First-principles data

Q: What does SOGGA give for Al5In2As4Sb3 (R3m, #160) (uniaxially strained by +0.75% along [0001])?
A: The volume per atom is 26.9 Å^3/atom.